Computed values

Mo2CoB2 (Immm), (112) surface | BEEF-vdW, on RPBE's structures | adsorption energy of H by BEEF-vdW -0.65 eV | adsorption energy of CO by BEEF-vdW -1.66 eV | adsorption energy of H less that of CO by BEEF-vdW 1.01 eV
ZrPd5Si (P4/mmm), (001) surface, slab: large | BEEF-vdW, on RPBE's structures | adsorption energy of H by BEEF-vdW -0.31 eV | adsorption energy of S by BEEF-vdW -1.16 eV | adsorption energy of H less that of S by BEEF-vdW 0.85 eV
Pd3CuAl (Cmcm), (010) surface | BEEF-vdW, on RPBE's structures | adsorption energy of H by BEEF-vdW -0.03 eV | adsorption energy of S by BEEF-vdW -1.54 eV | adsorption energy of H less that of S by BEEF-vdW 1.51 eV
hexagonal TaBeB (P$\bar{6}$m2, No. 187), (10$\bar{1}$1) slab | BEEF-vdW, on RPBE's structures | adsorption energy of H by BEEF-vdW -1.04 eV | adsorption energy of CO by BEEF-vdW -1.95 eV | adsorption energy of H less that of CO by BEEF-vdW 0.91 eV
Mn4FeGa (C2/m), (001) surface | BEEF-vdW, on RPBE's structures (remark: relaxed again to a c axis 8% shorter than its try's) | adsorption energy of H by BEEF-vdW -0.30 eV | adsorption energy of CH3 by BEEF-vdW 0.57 eV | adsorption energy of H less that of CH3 by BEEF-vdW -0.86 eV
orthorhombic CaNiAs$_2$ (Cmcm, No. 63), (001) slab | BEEF-vdW, on RPBE's structures | adsorption energy of H by BEEF-vdW 0.29 eV | adsorption energy of S by BEEF-vdW -1.02 eV | adsorption energy of H less that of S by BEEF-vdW 1.31 eV
rhombohedral HfTiC$_2$ (R$\bar{3}$m, No. 166), (10$\bar{1}$4) slab | BEEF-vdW, on RPBE's structures | adsorption energy of H by BEEF-vdW -0.51 eV | adsorption energy of OH by BEEF-vdW -0.23 eV | adsorption energy of H less that of OH by BEEF-vdW -0.27 eV
monoclinic Ta$_2$Cr$_2$C$_3$ (C2/m, No. 12), (31$\bar{1}$) slab | BEEF-vdW, on RPBE's structures | adsorption energy of H by BEEF-vdW -0.54 eV
NbGaGe (Cmcm), (010) surface | BEEF-vdW, on RPBE's structures | adsorption energy of H by BEEF-vdW 0.14 eV
orthorhombic V$_3$CP (Cmcm, No. 63), (130) slab | BEEF-vdW, on RPBE's structures | adsorption energy of H by BEEF-vdW -0.61 eV
monoclinic Ca$_2$Mn$_2$C$_2$N (C2/m, No. 12), (001) slab | BEEF-vdW, on RPBE's structures | adsorption energy of H by BEEF-vdW -0.59 eV | adsorption energy of N by BEEF-vdW -0.83 eV | adsorption energy of H less that of N by BEEF-vdW 0.24 eV
WPt2 (Immm), (110) surface | BEEF-vdW, on RPBE's structures | adsorption energy of H by BEEF-vdW -0.26 eV
monoclinic IrCu$_2$ (C2/m, No. 12), (11$\bar{2}$) slab | BEEF-vdW, on RPBE's structures | adsorption energy of H by BEEF-vdW -0.37 eV | adsorption energy of CO by BEEF-vdW -1.97 eV | adsorption energy of H less that of CO by BEEF-vdW 1.60 eV
SrMgGe (Pnma), (101) surface | BEEF-vdW, on RPBE's structures | adsorption energy of H by BEEF-vdW -0.69 eV | adsorption energy of CO by BEEF-vdW -0.75 eV | adsorption energy of H less that of CO by BEEF-vdW 0.07 eV
orthorhombic Sr$_3$NiZn$_2$ (Pnma, No. 62), (101) slab | BEEF-vdW, on RPBE's structures | adsorption energy of H by BEEF-vdW -0.46 eV | adsorption energy of S by BEEF-vdW -3.05 eV | adsorption energy of H less that of S by BEEF-vdW 2.59 eV
D019 MoIr$_3$, (0001) slab | BEEF-vdW, on RPBE's structures | adsorption energy of H by BEEF-vdW -0.36 eV | adsorption energy of OH by BEEF-vdW -0.36 eV | adsorption energy of H less that of OH by BEEF-vdW 0.00 eV